First-principles data

Calculations on ZrGe5Ta2C2 (No. 139) with PET-MAD-S 1.6 (machine-learned potential) (remark: doubtful: the cell and its end members may not have kept one structure) yield an enthalpy of mixing ΔH_mix from the Pm-3m end members Zr3TaC and Ge3TaC of -178.8 meV/atom.